Simulation summary

Task: estimate the HSE06 + spin-orbit coupling result for TaRuP [Pnma].
Answer: relaxation-time-normalized electrical conductivity of the undoped crystal parallel to the c axis at room temperature 50 ×10¹⁸ per Ω m s, relaxation-time-normalized electrical conductivity of the undoped crystal parallel to the c axis at 600 K 51 ×10¹⁸ per Ω m s and relaxation-time-normalized electrical conductivity of the undoped crystal parallel to the c axis at 900 K 52 ×10¹⁸ per Ω m s

Q: What does r2SCAN give for Mg2GaPN4 [Pmn21]?
A: The stiffness matrix element C11 is 334 GPa, the stiffness matrix element C12 is 95.6 GPa, the stiffness matrix element C13 is 79.9 GPa, the stiffness matrix element C22 is 319 GPa, the stiffness matrix element C23 is 108 GPa and the stiffness matrix element C33 is 322 GPa.

Q: What does r2SCAN give for boron carbide (B13C2)?
A: The ∂Pa/∂T at constant strain at room temperature is 1.1 MPa/K, the temperature derivative of thermal pressure in the b direction at room temperature is 1.1 MPa/K and the compressive thermal stress along c per unit temperature rise in a fixed cell at room temperature is 2.2 MPa/K.

Task: estimate the r2SCAN result for LiNdTi2O6 [Pmc21] (at 600 K).
Answer: frequency ω at which the normalized cumulative κL reaches 50% 64 cm⁻¹ and frequency ω at which the normalized cumulative κL reaches 90% 272 cm⁻¹

Task: estimate the HSE06 + spin-orbit coupling result for electrons in Ba2Mg3Si4 [C2/m].
Answer: maximum power factor divided by relaxation time at room temperature 10 ×10¹⁰ W/(m K² s), maximum power factor divided by relaxation time at 600 K 17 ×10¹⁰ W/(m K² s) and maximum power factor divided by relaxation time at 900 K 17 ×10¹⁰ W/(m K² s)

Q: What does r²SCAN + spin-orbit coupling give for holes in the valence band of double half-Heusler Ti2Ni2InSb (remark: The undoped crystal's own electrons and holes change the coefficient by 10 μV/K or more up to 10¹⁹ per cm³ at 600 K and up to 10²⁰ at 900 K, and the second set's often at heavier doping and lower temperature too. Those values, of which some even have their sign reversed, hang on the gap, and on giving electrons and holes the same relaxation time. HSE06 gives these bands a gap of 0.60 eV)?
A: The Seebeck coefficient (1e+18 cm⁻³ doping, 600 K) is -40 uV/K, the Seebeck coefficient (1e+19 cm⁻³ doping, 600 K) is 439 uV/K, the Seebeck coefficient (1e+20 cm⁻³ doping, 600 K) is 369 uV/K and the Seebeck coefficient (1e+21 cm⁻³ doping, 600 K) is 178 uV/K.

Q: What does r2SCAN give for monoclinic MgZn3S4 [#6]?
A: The cV(298 K) is 0.512 J/g·K.

Task: estimate the r2SCAN result for Na4OI2 [I4/mmm].
Answer: Na–O nearest-neighbor distance 2.26 Å and Na–I nearest-neighbor distance 3.28 Å

Task: estimate the r2SCAN result for cubic Nb4Co2N [#227].
Answer: per-axis rms displacement of Nb atoms from equilibrium at 0 K 0.033 Å, per-axis rms displacement of Co atoms from equilibrium at 0 K 0.042 Å and per-axis rms displacement of N atoms from equilibrium at 0 K 0.050 Å

Task: estimate the r²SCAN + spin-orbit coupling result for holes in the valence band of cubic Cs2NaErCl6 [#225].
Answer: Seebeck coefficient (1e+18 cm⁻³ doping, 900 K) 832 uV/K, Seebeck coefficient (1e+19 cm⁻³ doping, 900 K) 633 uV/K, Seebeck coefficient (1e+20 cm⁻³ doping, 900 K) 435 uV/K and Seebeck coefficient (1e+21 cm⁻³ doping, 900 K) 237 uV/K

Task: estimate the r²SCAN and r²SCAN+rVV10 result for CuAlSnSe4 [I-4].
Answer: high-frequency dielectric constant ε∞ 8.24, ionic dielectric constant 2.31, refractive index n 2.87, refractive index anisotropy (Δn) 0.086, normal-incidence reflectivity from ε∞ 0.234 and clamped-ion polarisability 29.0 Å³ per formula unit

Task: estimate the r2SCAN result for monoclinic YRuO4 [#14] (remark: has imaginary modes).
Answer: largest imaginary phonon frequency -20 cm⁻¹, high-frequency edge of the phonon DOS 767 cm⁻¹ and highest Γ-point LO phonon wavenumber 767 cm⁻¹

Task: estimate the HSE06 + spin-orbit coupling result for negative charge carriers (e⁻) in triclinic CaS2O7 [#2].
Answer: Seebeck coefficient (1e+18 cm⁻³ doping, 300 K) -434 uV/K, Seebeck coefficient (1e+19 cm⁻³ doping, 300 K) -242 uV/K and Seebeck coefficient (1e+20 cm⁻³ doping, 300 K) -84 uV/K

Task: estimate the HSE06 + spin-orbit coupling result for cubic LiZnSb.
Answer: intrinsic electrical conductivity divided by the relaxation time at 600 K 7.6e-05 ×10¹⁸ per Ω m s and intrinsic electrical conductivity divided by the relaxation time at 900 K 0.0069 ×10¹⁸ per Ω m s

Q: What does r²SCAN + spin-orbit coupling give for holes in the valence band of triclinic C6H12CaO14P2 [#2] (remark: The holes are so heavy that they may hop rather than move in bands, which the calculation assumes)?
A: The maximum power factor divided by relaxation time at room temperature is 3.4 ×10¹⁰ W/(m K² s), the maximum power factor divided by relaxation time at 600 K is 2.3 ×10¹⁰ W/(m K² s) and the maximum power factor divided by relaxation time at 900 K is 1.7 ×10¹⁰ W/(m K² s).

Task: estimate the r²SCAN + spin-orbit coupling result for holes in the valence band of orthorhombic Ba2MgAsP [#36].
Answer: Seebeck coefficient (1e+18 cm⁻³ doping, 300 K) 463 uV/K, Seebeck coefficient (1e+19 cm⁻³ doping, 300 K) 272 uV/K, Seebeck coefficient (1e+20 cm⁻³ doping, 300 K) 125 uV/K and Seebeck coefficient (1e+21 cm⁻³ doping, 300 K) 60 uV/K